First-principles data

We ran r2SCAN ΔSCF on an In atom (neighbours O at 2.14, 2.15, 2.20, 2.20 and 2.31 Å; H at 1.89 Å; nearest metal Zn at 3.05 Å; 1.89 Å from the defect) at interstitial H (charge -1; as H on metal; nearest metals In at 1.9 Å, In at 2.2 Å, Ga at 2.8 Å, Zn at 2.9 Å and In at 2.9 Å) in amorphous oxide with a metal composition of In:Ga:Zn = 3:1:1 (remark: not checked against measurements; a learned potential made the glass; usually not the lowest form at this charge; without the cell's charged background, about 0.2 eV higher per unit of positive charge) and found that its core-level In 3d binding-energy shift (relative to its element's mean in the defect-free film) is -0.43 eV.

We ran HSE06 ΔSCF on r2SCAN+rVV10 geometries on an N atom (bonded to 2 C and Si) of intact adsorbed SiH(NMe2)3 on hydroxylated monoclinic ZrO2(-111), with 4.5 bridging OH per nm² (coverage 0.75 per nm²) (remark: its lab check passed, but had no case like this; a bond of the surface opens) and found that its core-level N 1s binding energy (from the vacuum level of the adsorbate-free surface, calibrated to one measured line) is 403.87 eV.